| Formula | System | Method | Remark | Result |
|---|---|---|---|---|
| a-InZnO (In:Zn = 2:1) | In atom (bonded to 6 O at 2.07 to 2.45 Å), pristine, quenched model 3 | r2SCAN with semicore states | such values missed their lab check, which had only other elements; a learned potential made the glass; the sign means little, as η is near 1 | C_Q (e²qQ/h) of ¹¹⁵In 223 MHz |
| In-Ga-Zn oxide (amorphous, 2:3:1 metal atomic ratio) | In atom (bonded to 5 O; to 6 O without the defect; 2.52 Å from the defect) at an O vacancy (charge +2; the missing O was bonded to 1 In and 2 Ga; nearest metals Ga at 1.9 Å, Ga at 2.3 Å, In at 2.5 Å, In at 3.0 Å and Ga at 3.2 Å) | LAK on r2SCAN geometries | such values missed their lab check, which had only other elements; a learned potential made the glass | C_Q (e²qQ/h) of ¹¹⁵In 198 MHz |
| amorphous In-Ga-Zn oxide (In:Ga:Zn = 5:1:3) | In atom (bonded to 6 O; 3.95 Å from the defect) at an O vacancy with one H 2.5 Å away (charge -1; as H on metal; the missing O was bonded to 2 In, 1 Ga and 1 Zn; the metals nearest to the vacant site are In at 1.8 Å, In at 1.9 Å, In at 2.7 Å, In at 3.3 Å and Ga at 3.6 Å) | HSE06 on r2SCAN geometries | such values missed their lab check, which had only other elements; a learned potential made the glass; it may ionize in a larger cell; metals trap two of the electrons, and in HSE06 such forms are almost never as stable as charge +1 | C_Q (e²qQ/h) of ¹¹⁵In -243 MHz |
| In-Ga-Zn oxide (amorphous, 1:3:6 metal atomic ratio) | In atom (bonded to 5 O; 3.01 Å from the defect) at interstitial H (charge -1; as a hydroxyl; nearest metals Ga at 2.5 Å, Zn at 2.5 Å, In at 3.0 Å, In at 3.0 Å and Ga at 3.0 Å) | HSE06 on r2SCAN geometries | such values missed their lab check, which had only other elements; a learned potential made the glass; it may ionize in a larger cell; metals trap two of the electrons, and in HSE06 such forms are almost never as stable as charge +1 | C_Q (e²qQ/h) of ¹¹⁵In -226 MHz |
| a-InZnO (In:Zn = 1:5) | In atom (bonded to 5 O; 3.75 Å from the defect) at an O vacancy (charge 0; the missing O was bonded to 4 Zn; nearest metals Zn at 1.6 Å, Zn at 1.7 Å, Zn at 1.8 Å, Zn at 2.0 Å and Zn at 3.4 Å) | r²SCAN | such values missed their lab check, which had only other elements; a learned potential made the glass | C_Q (e²qQ/h) of ¹¹⁵In 238 MHz; EFG tensor asymmetry 0.61 |
| amorphous In-Ga-Zn oxide (In:Ga:Zn = 1:1:4) | In atom (bonded to 4 O; 3.53 Å from the defect) at an O vacancy holding one H (charge +1; as H on metal; the missing O was bonded to 1 In, 1 Ga and 2 Zn; nearest metals Ga at 1.8 Å, Zn at 2.0 Å, In at 2.5 Å, Zn at 2.6 Å and Ga at 3.2 Å) | LAK on r2SCAN geometries | such values missed their lab check, which had only other elements; a learned potential made the glass; the sign means little, as η is near 1 | C_Q (e²qQ/h) of ¹¹⁵In -192 MHz |
| amorphous In-Ga-Zn oxide (In:Ga:Zn = 3:1:1) | In atom (bonded to 5 O; 3.51 Å from the defect) at an O vacancy (charge +2; the missing O was bonded to 2 In and 1 Ga; nearest metals Ga at 2.1 Å, In at 2.2 Å, In at 2.3 Å, In at 3.2 Å and Zn at 3.3 Å) | LAK on r2SCAN geometries | such values missed their lab check, which had only other elements; a learned potential made the glass; includes a lasting rearrangement of the glass | C_Q (e²qQ/h) of ¹¹⁵In -252 MHz |
| a-InGaO (In:Ga = 2:1) | In atom (bonded to 6 O at 2.03 to 2.54 Å), pristine, quenched model 7 | LAK on r2SCAN geometries | such values missed their lab check, which had only other elements; a learned potential made the glass | C_Q (e²qQ/h) of ¹¹⁵In -350 MHz |
| a-InGaO (In:Ga = 3:1) | In atom (bonded to 6 O; 3.27 Å from the defect) at an O vacancy holding two H (charge +2; as one H on metal and a hydroxyl; the missing O was bonded to 2 In and 2 Ga; nearest metals Ga at 1.8 Å, In at 2.4 Å, Ga at 2.4 Å, In at 2.4 Å and Ga at 3.4 Å) | HSE06 on r2SCAN geometries | such values missed their lab check, which had only other elements; a learned potential made the glass | C_Q (e²qQ/h) of ¹¹⁵In 273 MHz |
| In2O3 in the amorphous state | In atom (bonded to 6 O; 3.91 Å from the defect) at interstitial H (charge -1; as H on metal; nearest metals In at 2.0 Å, In at 2.1 Å, In at 2.4 Å, In at 2.8 Å and In at 3.3 Å) | r²SCAN | such values missed their lab check, which had only other elements; a learned potential made the glass; usually not the lowest form at this charge | C_Q (e²qQ/h) of ¹¹⁵In 191 MHz; EFG tensor asymmetry 0.43 |
| a-InZnO (In:Zn = 5:1) | In atom (bonded to 6 O; 3.61 Å from the defect) at interstitial H (charge -1; as H on metal; nearest metals Zn at 1.8 Å, In at 2.0 Å, In at 3.3 Å, In at 3.3 Å and In at 3.4 Å) | LAK on r2SCAN geometries | such values missed their lab check, which had only other elements; a learned potential made the glass; usually not the lowest form at this charge | C_Q (e²qQ/h) of ¹¹⁵In -193 MHz |
| In-Ga-Zn oxide (amorphous, 10:1:1 metal atomic ratio) | In atom (bonded to 5 O at 2.08 to 2.20 Å), pristine, quenched model 5 | LAK on r2SCAN geometries | such values missed their lab check, which had only other elements; a learned potential made the glass | C_Q (e²qQ/h) of ¹¹⁵In 253 MHz |